{"formula": "TaIr₅Al₄", "sg": "P4/mmm", "case": "Ti_Ta, 1 out of 4", "xc": "DFT-HSE06", "remark": "doubtful", "mean density of states in a window of roughly ±0.4 eV centred on E_F [states/eV per atom]": 0.165}
{"formula": "AlB2-type HfB2", "sg": "P6/mmm", "xc": "HSE03", "mean density of states in a window of roughly ±0.4 eV centred on E_F [states/eV per atom]": 0.091}
{"formula": "NiGaSi₂O₆", "sg": "R3", "xc": "PBEsol+DMFT", "highest long-lived on-site d-electron moment in the paramagnetic (PM) phase [μB]": 0.962, "maximum short-time (τ = 0) d-shell moment [μB]": 1.011}
{"formula": "cubic perovskite BaMoO₃", "case": "Ag_Mo, 1 out of 8", "xc": "DFT-HSE06", "remark": "doubtful", "energy of substitution [eV]": 3.4}